Computed values

Q: What does DFT-r2SCAN give for PtAl2 (Fm-3m) (fluorite-type structure, in shear on (111) along [11-2], other stresses relaxed)?
A: The Cauchy shear stress at 1.4% shear strain is 0.58 GPa, the Cauchy shear stress at 3.5% shear strain is 1.49 GPa, the Cauchy shear stress at 7% shear strain is 3.18 GPa, the Cauchy shear stress at 10.5% shear strain is 5.08 GPa and the Cauchy shear stress at 14% shear strain is 6.59 GPa.

Q: What does DFT-r2SCAN give for the Zn_{Ga}-Si_{Ga} associate in wurtzite gallium(III) nitride (charge 0, C1 symmetry, local vibrational mode: the highest of 8, mainly a stretch of N-Si)?
A: The isotopic shift Δν in the harmonic approximation (³⁰Si relative to ²⁸Si at the Si atom of the defect) is -6.4 cm^-1 and the change in harmonic vibrational frequency upon ¹⁵N labeling of one ¹⁴N located 1.74 Å from the Si of the defect is -18.1 cm^-1.